First-principles data

At the DFT-PBEsol level, Co1 Mn1 Pt2 (No. 139) (remark: not the ground state) shows a volumetric mass density of 15.70 g/cm3, a mean nearest-neighbor separation of 2.651 Å, a unit cell dimension a of 3.794 Å, a cell length c of 7.407 Å and a mean bond length between the Pt site and its 12 nearest neighbours of 2.661 Å.